Computed values

AuNbRh (I4mm, no. 107), (110) face, 4.7 Å thick; DFT (PBEsol); work function: 4.82 eV
magnesium cyanamide (MgCN2) (R-3m, no. 166), Se(N) center, substituted fraction x = 1/32; r2SCAN meta-GGA; substitution energy: 5.46 eV
Ga3N2P (P3m1), neutral Ga vacancy (next to 3 N), 24-atom cell; r2SCAN+D3(BJ); density of states within about 0.4 eV of the Fermi level: 0.288 states/eV per atom
CaLa2Pd2 (P4/mbm, no. 127), (100) face, 11.9 Å thick; WC; density of states within about 0.2 eV of the Fermi level: 0.970 states/eV per atom